First-principles data

With rev-vdW-DF2, we obtain for an ordered monolayer of the thiol C2H6S (R-SH → RS* + ½ H2, R = ethyl) on pristine (111) facet of Cu (3.64 molecules per square nanometre, with 1 in the computational cell) (remark: this kind of calculation missed its lab check; without the metal adatoms that real thiolates bind) a monolayer thickness (from the uncoated surface's top atom to the molecules', not counting H) of 3.5 Å.
Calculations on an ordered monolayer of the thiol C12H26S (R-SH → RS* + H*, R = dodecyl, H* on a surface anion) on bare (001) surface of the monoclinic polymorph of HfO$_{2}$ (2.53 molecules per square nanometre, with 2 in the computational cell) with rev-vdW-DF2 (remark: this kind of calculation missed its lab check; includes a rearrangement of the surface) yield a monolayer thickness (from the uncoated surface's top atom to the molecules', not counting H) of 8.4 Å.
With rev-vdW-DF2, we obtain for an ordered monolayer of the thiol C12H26S (R-SH → RS* + ½ H2, R = dodecyl) on pristine (110) facet of W (3.54 molecules per square nanometre, with 1 in the computational cell) (remark: this kind of calculation missed its lab check) a monolayer thickness (from the uncoated surface's top atom to the molecules', not counting H) of 12.1 Å.